CaLaNi2 (space group R3m, No. 160) / r²SCAN+rVV10 / electric field gradient V_zz at Ca: -1.24 ×10²¹ V/m² / calcium electric field gradient (EFG) asymmetry parameter: 0.00 / Ca quadrupolar coupling constant C_Q (absolute value): 1.22 MHz / highest zero-field quadrupole resonance frequency of the Ca nuclei: 0.262 MHz / electric field gradient V_zz at La: -4.89 ×10²¹ V/m² / lanthanum electric field gradient (EFG) asymmetry parameter: 0.00
Tl2AuAsSe4 (space group C2, No. 5) / r²SCAN+rVV10 / electric field gradient V_zz at As: -4.25 ×10²¹ V/m² / arsenic electric field gradient (EFG) asymmetry parameter: 0.37 / As quadrupolar coupling constant C_Q (absolute value): 31.9 MHz / highest zero-field quadrupole resonance frequency of the As nuclei: 16.3 MHz